crystal, method, remark, result
orthorhombic SrZnO2 (001)/cubic BP (111)B junction, r²SCAN+rVV10 with HSE06 band edges, -, valence-band offset (film minus the substrate) -2.68 eV; conduction-band offset (film minus the substrate) -0.777 eV
wurtz-stannite Cu2MgSiS4 (010) with a body-centered tetragonal In (101) overlayer, r²SCAN+rVV10, -, shortest distance across the interface 2.70 Å; interface dipole -0.398 eV
cubic Cs2SnCl6 (100)/tetragonal Ca4Sb2O (001) junction, r²SCAN+rVV10 with HSE06 band edges, -, valence-band offset (film minus the substrate) -3.53 eV; conduction-band offset (film minus the substrate) -0.977 eV
"In0.5Al0.5As0.4375Sb0.5625/AlSb, (001) orientation, at the in-plane lattice constant of AlSb", HSE06 with spin–orbit coupling, -, conduction-band offset (second layer minus the first layer) 0.578 eV; valence-band offset (first layer minus the second layer) 0.0116 eV; calculated band gap of the first layer 0.954 eV; calculated band gap of the second layer 1.54 eV
"GaSb/Cd0.625Mg0.375S0.1875Se0.8125, (110) orientation, at the in-plane lattice constant of GaSb", HSE06 with spin–orbit coupling, -, valence-band offset (first layer minus the second layer) 1.83 eV; calculated band gap of the first layer 0.593 eV; calculated band gap of the second layer 2.03 eV
cubic RbBr (100) with a tetragonal Ag2BaGeS4 (001) overlayer, r²SCAN+rVV10, -, work of separation 0.290 J m-2; shortest distance across the interface 3.23 Å; interface dipole 1.14 eV
a-Al0.5Si0.5O1.27N0.32/GaN, r²SCAN with hybrid band edges, a learned potential made the glass, valence-band offset (semiconductor minus the insulator) 0.653 eV
trigonal HfS2 (0001) with a marcasite-type NiSb2 (010) overlayer, r²SCAN+rVV10, -, shortest distance across the interface 3.03 Å; interface dipole -0.536 eV